Calculated properties

Crystal, Space group, Functional, Remark, Mixing energy relative to Sr and Ba in the Im3̄m structure [meV per atom]
ordered Ba₀.₅Sr₀.₅, Pm3̄m, WC, doubtful: it includes the strain energy of another functional's geometry, 4.082